- ZrTi3N4 (Pm-3m), Ti_Zr^{×}, 32-atom cell, from the pure elements: PBEsol formation enthalpy -0.48 eV
- Na3BiO4 (P2/c), neutral O vacancy (4-fold site), 32-atom cell, from the pure elements: r2SCAN formation enthalpy 2.64 eV
- BiInSe3, In_Bi^{×} in a sheet, 35-atom cell, from the pure elements: PBE (remark: doubtful: it includes the strain energy of another functional's geometry) formation enthalpy -0.39 eV
- 4H-Cu (P63/mmc), neutral B interstitial, 36-atom cell, from the pure elements: SevenNet-l3i5 (machine-learned potential) formation enthalpy 1.67 eV
- Ga2NAs (P3m1), V_N^{×} (site 2 of 2), 32-atom cell, from the pure elements: PBEsol (remark: doubtful: it includes the strain energy of another functional's geometry) formation enthalpy 1.76 eV
- Sc5Al2N7 (C2/m), V_Sc^{×} (site 2 of 3), 42-atom cell, from the pure elements: vdW-DF-cx (remark: doubtful: it includes the strain energy of another functional's geometry) formation enthalpy 9.41 eV
- GaAl2As3 (P3m1), Al_i^{×}, 36-atom cell, from the pure elements: LDA (remark: doubtful: it includes the strain energy of another functional's geometry) formation enthalpy 2.28 eV
- TiNb3Al2C2 (P3m1), V_C^{×} (next to 3 Nb and 3 Ti), 32-atom cell, from the pure elements: optB88-vdW (remark: doubtful: it includes the strain energy of another functional's geometry) formation enthalpy 3.24 eV
- Ti3SnS8 (P-3m1), Sn_S^{×} (next to 3 Ti), 36-atom cell, from the pure elements: LDA (remark: doubtful: it includes the strain energy of another functional's geometry) formation enthalpy 0.67 eV
- Hf3ZrO8 (Pmm2), neutral O vacancy (site 5 of 6), 24-atom cell, from the pure elements: MACE-MPA-0+D3(BJ) (machine-learned potential) formation enthalpy 6.06 eV
- Ge5SiN8 (F-43m), O_i^{×}, 28-atom cell, from the pure elements: PBE+D3(BJ) formation enthalpy 1.36 eV
- Ge3Si3N8 (P-6), V_N^{×} (next to 2 Ge and 1 Si), 28-atom cell, from the pure elements: PBE formation enthalpy 2.86 eV
- Y2Mn2O7 (Fd-3m), V_O^{×} (next to 4 Y), 44-atom cell, from the pure elements: PBEsol formation enthalpy 6.32 eV
- Ga3AlAs4 (P3m1), V_Ga^{×} (site 1 of 3), 32-atom cell, from the pure elements: PBE+D3 (remark: doubtful: it includes the strain energy of another functional's geometry) formation enthalpy 3.30 eV
- D0a NbNi3, V_Ni^{×} (site 1 of 2), 32-atom cell, Ni-rich: r2SCAN (remark: doubtful: it includes the strain energy of another functional's geometry) formation enthalpy 1.48 eV
- GaAl3O6 (R3), neutral Al vacancy (site 3 of 3), 40-atom cell, from the pure elements: PBEsol (remark: doubtful) formation enthalpy 12.30 eV
- YSc2InN4 (Pmm2), neutral Ne interstitial, under +2% of biaxial strain in the (001) plane (on the ordered crystal's own axes), 32-atom cell, from the pure elements: optB88-vdW (remark: doubtful: it includes the strain energy of another functional's geometry) formation enthalpy 5.50 eV
- Pb2ZrTiO6 (Pmm2), V_O^{×} (next to 1 Zr), 30-atom cell, from the pure elements: SevenNet-l3i5 (machine-learned potential) formation enthalpy 4.77 eV
- Sb4Te5Se (P1), Te_i^{×}, 30-atom cell, from the pure elements: MACE-MPA-0+D3(BJ) (machine-learned potential) formation enthalpy 1.70 eV
- NbVMo2S8 (P-6m2), neutral Nb-on-Mo antisite, 36-atom cell, from the pure elements: SevenNet-0 (machine-learned potential) (remark: doubtful: it includes the strain energy of another functional's geometry) formation enthalpy -0.28 eV
- Cd5S3Se2 (Cm), S_i^{×}, 30-atom cell, from the pure elements: PBE+D3(BJ) (remark: doubtful: it includes the strain energy of another functional's geometry) formation enthalpy 0.92 eV
- Sc4InN5 (C2/m), V_Sc^{×} (site 2 of 2), 30-atom cell, from the pure elements: PBE formation enthalpy 9.00 eV
- InGa3Se4 (P3m1), In_Ga^{×} (site 1 of 3), 32-atom cell, from the pure elements: PBE+D3(BJ) (remark: doubtful) formation enthalpy 0.18 eV
- Al7Mo (Pm-3), neutral H interstitial, 32-atom cell, from the pure elements: PBEsol formation enthalpy -0.07 eV